Simulation summary

## Mn₆NiBi₂ (P-62m), -1% biaxial strain in the (10-10) plane
HSE03 results
theoretical band gap: 0.00 eV

## Cu₂GaMnSe₄ (Ama2)
SOGGA11 results
remark: not the ground state
theoretical band gap: 0.00 eV

## V₃Co₇ (C2/m), +1% biaxial strain in the (100) plane, other dimensions held
SCAN+rVV10 results
theoretical band gap: 0.00 eV

## C₃ClN (P2₁/m), at 3 GPa
MN15-L results
theoretical band gap: 3.78 eV

## Ba2Li6In (P-3m1), +1.5% uniaxial strain along [0001]
HISS results
theoretical band gap: 0.00 eV

## In4Al2NAs5 (P3m1), at 3 GPa
HSE results
theoretical band gap: 0.00 eV

## SnIn₂GeP₄ (Fmm2), -1.5% biaxial strain in the (001) plane
HSE results
theoretical band gap: 0.00 eV

## In₂Ga₂AlSb₅ (C222₁), +1% biaxial strain in the (001) plane
HSE results
theoretical band gap: 0.60 eV

## GaAl₃P₃As (Pm)
HSE results
theoretical band gap: 2.01 eV

## Mn₃Al₅ (Cmmm), -1.5% biaxial strain in the (001) plane
r²SCAN results
theoretical band gap: 0.00 eV

## CdHg₂Zn₂Se₅ (R3m), R3m order with 0% unlike pairs
HSE results
theoretical band gap: 0.81 eV

## Tl₂LiMnH₆ (P-3m1), at 6 GPa
DFT-LDA results
theoretical band gap: 0.00 eV